Calculated properties

With r2SCAN, we obtain for As1 B2 Na1 O6 (R-3) a density of 3.68 g/cm³, an energy above competing phases of 28 meV/atom and a cohesive energy of 5.42 eV/atom. Calculations on Mg3 Na1 O4 Rb1 (Cm) with r2SCAN yield a density of 3.27 g/cm³, an energy above competing phases of 56 meV/atom and a cohesive energy of 4.37 eV/atom. Calculations on Li4CrBr6F (F-43m) with r²SCAN+U yield a largest atomic moment of 2.92 μB, a magnetisation of 0.00 T and a lead of parallel spins over the best other order of -2 meV per magnetic atom. Calculations on ErIrSn (P-62m) with PBE yield a volume of 21 Å³/atom. Calculations on RbFeTi2O6 (Immm) with r2SCAN yield a formation energy of -2.7 eV/atom. Calculations on Co2 Cr1 Si1 (I4/mmm) with PBE yield a formation energy of -0.3 eV/atom. Calculations on Au1 Cl5 Li4 (P2/c) with r²SCANh yield a formation energy of -1.7 eV/atom. Calculations on AgFe2OF5 (Amm2) with r²SCAN+U yield a density of 4.71 g/cm³.